NbMoIr$_{2}$Si$_{2}$ (space group Pmc2$_{1}$, orthorhombic); r2SCAN; net moment: 0.14 μB/atom